## CsKAgSb (cesium potassium silver antimonide) in P2_1/m, monoclinic, -3.6% biaxial strain in the (001) plane, other dimensions held
BEEF-vdW results
calculated smallest direct gap: 1.211 eV

## La3LuO6 (lanthanum lutetium oxide) in P3m1, trigonal, +3.6% uniaxial strain along [0001], other dimensions held
SCAN+rVV10 results
calculated smallest direct gap: 4.334 eV

## Rb3LaBr6 (rubidium lanthanum bromide) in R-3, rhombohedral
DFT (r2SCAN) results
remark: doubtful: two programs disagree under PBEsol
calculated smallest direct gap: 4.654 eV

## ilmenite-type CdSnO3, +1.5% uniaxial strain along [11-20]
DD-r²SCANH results
calculated smallest direct gap: 3.744 eV
measured: unstrained CdSnO3 (ilmenite, R-3): band gap 3.07 eV

## InAl3P2As2 in R3m, rhombohedral, +2% biaxial strain in the (0001) plane
DFT (r2SCAN) results
calculated smallest direct gap: 1.979 eV

## K3As (potassium arsenide) in P6_3/mmc, hexagonal, on the lattice of K3P
r²SCAN50 results
calculated smallest direct gap: 2.684 eV

## BaCa2F6 in Immm
hybrid DFT (HSE06) results
calculated smallest direct gap: 9.000 eV

## SrMg3SnN4 (strontium magnesium tin nitride) in Cm, monoclinic, +1.5% biaxial strain in the (001) plane
DD-r²SCANH results
calculated smallest direct gap: 2.642 eV

## Sc2GaAlN4 (scandium gallium aluminum nitride) in P4/mmm, tetragonal, +2.4% biaxial strain in the (001) plane
DFT (PBEsol) results
calculated smallest direct gap: 0.762 eV

## RbCsI2O6 in Pm, monoclinic
hybrid DFT (HSE06) results
calculated smallest direct gap: 4.326 eV

## LaAgCdSb2 (lanthanum silver cadmium antimonide) in P3m1, trigonal, +4.5% shear strain between [11-20] and [1-100]
DD-r²SCANH results
calculated smallest direct gap: 0.952 eV

## CsGaH2 (cesium gallium hydride) in Cmcm, orthorhombic
DFT (PBEsol) results
calculated smallest direct gap: 1.042 eV

## CsAuZnSe2 (cesium gold zinc selenide) in Cmme, orthorhombic, +1.12% shear strain between [001] and [100]
HSE12 results
calculated smallest direct gap: 3.144 eV

## Al4NSb3 in I-42m, tetragonal, +3% uniaxial strain along [110]
HSE03+SOC results
calculated smallest direct gap: 0.571 eV
energy relative to the unstrained cell: 6.333 meV/atom
uniaxial stress, positive in tension: 2.900 GPa

## CsRbNaAlH6 in F-43m, cubic
HISS results
calculated smallest direct gap: 4.184 eV

## Ca3SnF2 (calcium tin fluoride) in Cmcm, orthorhombic, +1.6% biaxial strain in the (001) plane
DFT (PBEsol) results
calculated smallest direct gap: 1.072 eV